Crystal	Case	Theory	Remark	Result
a-InGaZnO (In:Ga:Zn = 3:1:1)	In atom (bonded to 6 O; 3.19 Å from the defect) at interstitial H (charge -1; as a hydroxyl; nearest metals Zn at 2.5 Å, Ga at 2.7 Å, In at 2.7 Å, Zn at 2.7 Å and In at 2.9 Å)	HSE06 on r²SCAN geometries	such values missed their lab check, which had only other elements; a learned potential made the glass; it may ionize in a larger cell; metals trap two of the electrons, and in HSE06 such forms are almost never as stable as charge +1	¹¹⁵In quadrupolar coupling constant C_Q -269 MHz
a-InGaZnO (In:Ga:Zn = 3:2:1)	In atom (bonded to 6 O at 2.10 to 2.36 Å), undefected host, quenched structure no. 8	r²SCAN	such values missed their lab check, which had only other elements; a learned potential made the glass	¹¹⁵In quadrupolar coupling constant C_Q 243 MHz; electric-field-gradient (EFG) asymmetry η 0.16